DFT results

TiMnCaN₃ in C2/m, No. 12 / r2SCAN+U / volume 11.8 Å³ per atom